{"formula": "Zn4SSeTe2", "sg": "Amm2", "xc": "DFT-LDA", "hole mass (harmonic mean over directions) [m_e]": 0.204}
{"formula": "Ga4Se3STe2", "sg": "Cm", "xc": "WC", "hole mass (harmonic mean over directions) [m_e]": 0.429}
{"formula": "Sc2InAl3N6", "sg": "P3m1", "xc": "DFT (PBEsol)", "hole mass (harmonic mean over directions) [m_e]": 0.642, "shear modulus (Hill average) [GPa]": 146.1, "Young's modulus (Hill average) [GPa]": 360.6, "elastic constant C11 [GPa]": 445.5, "elastic constant C12 [GPa]": 134.7}
{"formula": "MgLa2ZrO6", "sg": "C2/m", "xc": "DFT (PBEsol)", "remark": "doubtful", "hole mass (harmonic mean over directions) [m_e]": 1.879}
{"formula": "Na4AlInI6", "sg": "C2/m", "xc": "r2SCAN meta-GGA", "hole mass (harmonic mean over directions) [m_e]": 0.504, "highest zone-centre vibration of the computed cell [cm⁻¹]": 158.4, "energy of mixing from Na2AlI3 and Na2InI3 in the Immm structure [meV/atom]": 0.628}
{"formula": "Sr2MgP2", "sg": "Cmc21", "xc": "EV93", "hole mass (harmonic mean over directions) [m_e]": 0.663}
{"formula": "β-tin nitride", "xc": "r2SCAN meta-GGA", "remark": "doubtful", "hole mass (harmonic mean over directions) [m_e]": 2.628}
{"formula": "InGaSTe2", "sg": "Cc", "xc": "DFT (PBEsol)", "hole mass (harmonic mean over directions) [m_e]": 0.303, "shear modulus (Hill average) [GPa]": 14.11, "Young's modulus (Hill average) [GPa]": 34.89, "highest zone-centre vibration of the computed cell [cm⁻¹]": 358.0, "energy of mixing from Ga2STe2 and In2STe2 in the Cc structure [meV/atom]": 2.187, "Poisson's ratio (Hill average)": 0.236}
{"formula": "Lu2YAlO6", "sg": "R-3", "xc": "r2SCAN meta-GGA", "remark": "doubtful", "hole mass (harmonic mean over directions) [m_e]": 2.211}
{"formula": "AgAuCuVTe4", "sg": "P222", "xc": "DFT (PBEsol)", "hole mass (harmonic mean over directions) [m_e]": 0.369, "shear modulus (Hill average) [GPa]": 13.75, "Young's modulus (Hill average) [GPa]": 35.45, "highest zone-centre vibration of the computed cell [cm⁻¹]": 266.6, "energy of mixing from Ag2CuVTe4 and Au2CuVTe4 in the P-42m structure [meV/atom]": -0.252, "Poisson's ratio (Hill average)": 0.289}
{"formula": "Zr3TiSe8", "sg": "Cm", "xc": "r2SCAN meta-GGA", "hole mass (harmonic mean over directions) [m_e]": 0.322, "shear modulus (Hill average) [GPa]": 27.98, "Young's modulus (Hill average) [GPa]": 72.42, "highest zone-centre vibration of the computed cell [cm⁻¹]": 260.5, "Poisson's ratio (Hill average)": 0.294, "longitudinal speed of sound in a polycrystal [km/s]": 4.097}
{"formula": "Al2S2Se", "sg": "I41md", "xc": "DFT (PBEsol)", "hole mass (harmonic mean over directions) [m_e]": 1.835, "shear modulus (Hill average) [GPa]": 19.59, "Young's modulus (Hill average) [GPa]": 48.00, "elastic constant C11 [GPa]": 70.41, "elastic constant C12 [GPa]": 10.21, "elastic constant C13 [GPa]": 13.33}
{"formula": "BiAsS3", "sg": "Pmn21", "xc": "vdW-DF2", "remark": "doubtful", "hole mass (harmonic mean over directions) [m_e]": 1.108}
{"formula": "BaGa2Se2Te2", "sg": "Cccm", "xc": "TASK", "remark": "doubtful", "hole mass (harmonic mean over directions) [m_e]": 0.692}
{"formula": "Cs2Li2MgZnS4", "sg": "C222", "xc": "DFT (PBEsol)", "remark": "doubtful", "hole mass (harmonic mean over directions) [m_e]": 0.842}
{"formula": "SnPtS4", "sg": "P3m1", "case": "1 + 1 superlattice", "xc": "LDA (VWN)", "hole mass (harmonic mean over directions) [m_e]": 1.186}
{"formula": "Ga4As2BiP", "sg": "I-4", "xc": "r2SCAN meta-GGA", "hole mass (harmonic mean over directions) [m_e]": 0.065, "highest zone-centre vibration of the computed cell [cm⁻¹]": 329.3, "energy of mixing from Ga2AsBi and Ga2AsP in the I-42d structure [meV/atom]": 37.84}
{"formula": "ZnSiO3", "sg": "Amm2", "xc": "DFT (PBEsol)", "remark": "doubtful", "hole mass (harmonic mean over directions) [m_e]": 1.806}
{"formula": "Sn2Ge2S2TeSe", "sg": "Pm", "xc": "rVV10", "hole mass (harmonic mean over directions) [m_e]": 0.589, "shear modulus (Hill average) [GPa]": 13.85, "Young's modulus (Hill average) [GPa]": 35.53, "highest zone-centre vibration of the computed cell [cm⁻¹]": 245.8, "energy of mixing from SnGeSSe and SnGeSTe in the Pmn21 structure [meV/atom]": 4.309, "Poisson's ratio (Hill average)": 0.283}
{"formula": "ScGaAlN3", "sg": "Imm2", "xc": "DFT (PBEsol)", "hole mass (harmonic mean over directions) [m_e]": 0.499, "shear modulus (Hill average) [GPa]": 136.1, "Young's modulus (Hill average) [GPa]": 340.4, "Poisson's ratio (Hill average)": 0.250, "longitudinal speed of sound in a polycrystal [km/s]": 8.839}
{"formula": "BaSiSe3", "sg": "C2/m", "xc": "DFT-LDA", "remark": "doubtful", "hole mass (harmonic mean over directions) [m_e]": 0.668}
{"formula": "LaCu2InO4", "sg": "P-3m1", "xc": "vdW-DF-C09", "remark": "doubtful: the gap is so narrow that the bands may be inverted", "hole mass (harmonic mean over directions) [m_e]": 1.907}
{"formula": "SrLiAs", "sg": "P-6m2", "xc": "r2SCAN meta-GGA", "hole mass (harmonic mean over directions) [m_e]": 0.536}
{"formula": "LaLuCu2O2Se2", "sg": "P4mm", "xc": "WC", "hole mass (harmonic mean over directions) [m_e]": 0.482}
{"formula": "CdTlAs3O6", "sg": "R3", "xc": "MGGAC", "remark": "doubtful", "hole mass (harmonic mean over directions) [m_e]": 1.324}
{"formula": "Cs2Mg2PAs", "sg": "P4mm", "xc": "HSE06 hybrid DFT", "remark": "doubtful", "hole mass (harmonic mean over directions) [m_e]": 0.760}
{"formula": "NaIn2GaBr4", "sg": "P2/m", "xc": "OFR2", "hole mass (harmonic mean over directions) [m_e]": 0.264}
{"formula": "YHTeSe", "sg": "Pm", "xc": "rVV10", "hole mass (harmonic mean over directions) [m_e]": 0.366, "shear modulus (Hill average) [GPa]": 13.24, "Young's modulus (Hill average) [GPa]": 33.66, "highest zone-centre vibration of the computed cell [cm⁻¹]": 2239, "energy of mixing from YHSe2 and YHTe2 in the P21/m structure [meV/atom]": 22.74, "Poisson's ratio (Hill average)": 0.271}
{"formula": "NaCdTeI", "sg": "R3m", "xc": "DFT (PBEsol)", "remark": "doubtful", "hole mass (harmonic mean over directions) [m_e]": 0.406}
{"formula": "Cd4MgBeS2Se4", "sg": "Cm", "xc": "r2SCAN+rVV10", "hole mass (harmonic mean over directions) [m_e]": 0.386, "energy of mixing from Cd2BeSSe2 and Cd2MgSSe2 in the P3m1 structure [meV/atom]": -0.971}
{"formula": "BaSrPtO3", "sg": "C2/m", "xc": "BLYP", "hole mass (harmonic mean over directions) [m_e]": 1.670}
{"formula": "Al3P2As", "sg": "P3m1", "xc": "DFT (PBEsol)", "hole mass (harmonic mean over directions) [m_e]": 0.310, "shear modulus (Hill average) [GPa]": 43.94, "Young's modulus (Hill average) [GPa]": 111.8, "elastic constant C11 [GPa]": 149.0, "elastic constant C12 [GPa]": 52.61}